Computed values

When a Fe dopant on a Mg site (Fe_Mg) in Ba2Ga2MgP4 in C2/m (in the growth that favours it most) is calculated with r2SCAN with HSE06 band edges, the formation energy with Fermi level in mid gap is 1.14 eV.